Simulation summary

* fluorinated wurtzite ZnO(10-10), with 11.9 F per nm², Zr atom (in Cl3Zr; bonded to 3 Cl, and to 2 F and O of the surface) of reacted ZrCl4 (split into Cl3F2Zr (with F2 from the slab, on O and Zn) and Cl (on Zn)), coverage 0.75 per nm²: r2SCAN+rVV10 (remark: the surface is metastable, as it has a lower form; other products may be lower) d$_{min}$(Zr–Cl) 2.34 Å, longest Zr–Cl bond length 2.71 Å, shortest Zr–F bond length to the surface 1.93 Å, longest adsorbate–surface Zr–F bond 2.03 Å, d(Zr–O_surf) 2.14 Å, height along the surface normal, measured from the adsorbate-free slab's topmost heavy atom 0.3 Å